r2SCAN gives W4ZrN5 [I4/m] (at 3 GPa) a density of electronic states g(E) within roughly 0.2 eV on either side of the Fermi level of 0.327 states/eV per atom.